DFT results

| crystal | space group | case | theory | remark | result |
|---|---|---|---|---|---|
| tetragonal SnGeO$_{4}$ | P$\bar{4}$2$_{1}$m | - | DFT-PBEsol | - | mass density 6.554 g/cm^3; mean NN distance 1.927 Å; lattice parameter a 4.599 Å; c-axis lattice parameter 6.117 Å; average nearest-neighbor distance at the 6-coordinate Sn site 2.053 Å |
| Zr2TiGeO8 | Cm | at 15 GPa | DFT (r2SCAN) | doubtful | m$_{e}$* 3.05 mₑ |